Computed values

1. Al (110) (Fm3̄m)/YScO₃ (100) (Pnma) interface, fit 2: r2SCAN+rVV10 d_min (film–substrate) 1.80 Å, interface dipole 1.12 eV
2. TiC (100) (Fm3̄m)/CdZnTe₂ (112) (P4̄m2) [zincblende (110)] interface: r2SCAN+rVV10 d_min (film–substrate) 2.12 Å, interface dipole -0.601 eV
3. NiSb₂ (010) (Pnnm)/GeO₂ (101̄0) (P3₁21) interface: r2SCAN+rVV10 d_min (film–substrate) 1.96 Å
4. P6/mmm MgB2(10-11) on Ia-3 Gd2O3(110): r2SCAN+rVV10 d_min (film–substrate) 1.47 Å, interface dipole 2.01 eV
5. WN (101̄2) (P6̄m2)/Sc₂Te₃ (001) (Fddd) interface, fit 2: r2SCAN+rVV10 d_min (film–substrate) 2.69 Å, interface dipole -0.197 eV
6. V₃Sn (100) (Pm3̄n)/HfZrO₄ (001) (P2₁) [ferroelectric hafnia (100)] interface: r2SCAN+rVV10 d_min (film–substrate) 1.92 Å, interface dipole -0.713 eV
7. NbSi₂ (101̄0) (P6₂22)/Rb₂CaH₄ (001) (I4/mmm) interface: r2SCAN+rVV10 d_min (film–substrate) 1.97 Å, interface dipole 2.16 eV
8. Fm-3m Au(111) on C2/m NiPS3(001): r2SCAN+rVV10 d_min (film–substrate) 2.97 Å, interface dipole 0.377 eV
9. I4/mcm CuAl2(211) on P63/mmc TlInS2(0001): r2SCAN+rVV10 d_min (film–substrate) 2.53 Å, interface dipole 0.690 eV
10. Y₃Ge₄ (001) (Cmcm)/Sr₂Sn (001) (Pnma) interface: r2SCAN+rVV10 d_min (film–substrate) 2.60 Å, interface dipole 1.69 eV
11. Pd (100) (Fm3̄m)/Y₃Al₅O₁₂ (100) (Ia3̄d) interface: r2SCAN+rVV10 d_min (film–substrate) 2.03 Å, interface dipole 0.831 eV
12. Zr (0001) (P6₃/mmc)/Li₂O (111) (Fm3̄m) interface: r2SCAN+rVV10 d_min (film–substrate) 2.74 Å, interface dipole 3.74 eV
13. Pb (111) (Fm3̄m)/HgCdTe₂ (112) (P4̄m2) [zincblende (110)] interface: r2SCAN+rVV10 d_min (film–substrate) 2.91 Å, interface dipole -0.966 eV
14. Rh (110) (Fm3̄m)/MgSiN₂ (010) (Pna2₁) interface: r2SCAN+rVV10 d_min (film–substrate) 2.04 Å, interface dipole 0.438 eV
15. WSi₂ (001) (I4/mmm)/Sr₃BiN (100) (Pm3̄m) interface: r2SCAN+rVV10 d_min (film–substrate) 1.65 Å, interface dipole 2.40 eV
16. Ag (111) (Fm3̄m)/Te (101̄0) (P3₁21) interface: r2SCAN+rVV10 d_min (film–substrate) 2.65 Å, interface dipole 0.0919 eV
17. Fd-3m LuIr2(111) on R3m InSe(0001): r2SCAN+rVV10 d_min (film–substrate) 2.42 Å, interface dipole -1.08 eV
18. Fm-3m Al(111) on P212121 BaSiO3(001), fit 2: r2SCAN+rVV10 d_min (film–substrate) 1.83 Å, interface dipole 2.67 eV
19. Nb₅Ge₃ (110) (I4/mcm)/C (110) (Fd3̄m) interface: r2SCAN+rVV10 d_min (film–substrate) 1.97 Å
20. Ta (110) (Im3̄m)/Mg₂GeO₄ (110) (Fd3̄m) interface: r2SCAN+rVV10 d_min (film–substrate) 2.16 Å, interface dipole 0.201 eV
21. Fm-3m TiC(100) on P4/nmm BaHfN2(001): r2SCAN+rVV10 d_min (film–substrate) 2.16 Å, interface dipole 4.01 eV
22. Ag (111) (Fm3̄m)/K₃As (0001) (P6₃/mmc) interface: r2SCAN+rVV10 d_min (film–substrate) 2.78 Å, interface dipole 3.03 eV
23. BeSe (110) (F4̄3m)/SiO₂ (101̄0) (P3₂21) interface: r2SCAN+rVV10 d_min (film–substrate) 1.46 Å
24. PrH₂ (111) (Fm3̄m)/KNdTe₂ (0001) (R3̄m) interface, fit 2: r2SCAN+rVV10 d_min (film–substrate) 2.70 Å, interface dipole 0.852 eV
25. Ta₂AlC (0001) (P6₃/mmc)/CdS (111)A (F4̄3m) interface: r2SCAN+rVV10 d_min (film–substrate) 2.47 Å, interface dipole 0.913 eV
26. NbN (101̄0) (P6̄m2)/GeAsSe (001) (Pnna) interface, fit 2: r2SCAN+rVV10 d_min (film–substrate) 3.15 Å, interface dipole 0.0432 eV
27. TiN (100) (Fm3̄m)/NaTmS₂ (101̄1) (R3̄m) interface: r2SCAN+rVV10 d_min (film–substrate) 2.44 Å, interface dipole 0.290 eV
28. Pd₂Si (101̄0) (P6̄2m)/V₂MoO₈ (010) (Cmm2) interface: r2SCAN+rVV10 d_min (film–substrate) 1.68 Å, interface dipole -1.65 eV
29. ZrN (100) (Fm3̄m)/Ga₂AsP (100) (P4̄m2) [zincblende (110)] interface: r2SCAN+rVV10 d_min (film–substrate) 2.67 Å, interface dipole -2.61 eV
30. Mg (0001) (P6₃/mmc)/PtS₂ (0001) (P3̄m1) interface: r2SCAN+rVV10 d_min (film–substrate) 2.49 Å, interface dipole -1.51 eV
31. Ga (111) (Cmce)/InAs (110) (F4̄3m) interface: r2SCAN+rVV10 d_min (film–substrate) 2.43 Å, interface dipole -0.359 eV
32. La₂Pd₂O₅ (100) (P4₂/m)/Si (111) (Fd3̄m) interface: r2SCAN+rVV10 d_min (film–substrate) 1.65 Å